DFT results

Within PBE0@PBE, a sheet of HfZr2Se6 (space group R-3) (2 layers) is found to have an ionization energy of 6.2 eV.

Within PBE+D3, a sheet of C (carbon) is found to have a work function of 4.2 eV.

Within PBE+D3, a sheet of ordered In$_{0.75}$Ga$_{0.25}$Se (space group Pm) (2 monolayers) (remark: doubtful) is found to have an electron affinity of 4.5 eV.

Within PET-OMat-S (machine-learned potential), a neutral As interstitial in Ga3AlAs4 (space group P1) (32-atom cell, from the pure elements) is found to have a formation energy of 3.2 eV.

Sr$_2$F$_3$Cl (space group R3m) was studied in PBE, where its formation energy equals -3.5 eV/atom.

Within PET-OMAD-S (machine-learned potential), the (110) surface of InGaP2 (space group Pmn21) (3.6 Å film) is found to have a surface energy of 0.8 J/m2.

The (100) surface of Ti3MoN2 (space group Imm2) (4.1 Å film) was studied in LDA, where its density of states within about 0.2 eV of the Fermi level equals 0.808 states/eV per atom.

A sheet of HfS3 (space group P21/m) (2 layers) was studied in optB88-vdW, where its electron affinity equals 4.9 eV.

GeHfO$_4$ (space group P2$_1$/m) was studied in PBEsol, where its lattice constant a equals 6.121 Å, its lattice constant b equals 3.891 Å, its lattice constant c equals 8.911 Å, its density equals 4.931 g/cm³, its mean distance to the nearest neighbour equals 1.829 Å and its β of the conventional cell equals 90.29 °.

Within PET-OMat-S (machine-learned potential), a neutral Si vacancy (site 10 of 13) in GeSi13 (space group R3m) (42-atom cell, Si-rich) is found to have a formation energy of 3.5 eV.

A (110) film of Cs (about 8 Å thick, with Ba for the outermost Cs) was studied in PBE+SOC, where its work function equals 0.7 eV.

Sn$_3$Ba$_5$ (space group Fmmm) was studied in PBEsol, where its density of states within about 0.4 eV of the Fermi level equals 0.641 states/eV per atom.